First-principles data

When Ag3LuBr6 (space group R3) is calculated with LDA (remark: doubtful: it includes the strain energy of another functional's geometry), the formation energy is -1.1 eV per atom.

When Cd3 S2 Se4 Zn3 (space group P3m1, trigonal) is calculated with PET-OMat-S (machine-learned potential), the formation energy is -0.7 eV per atom.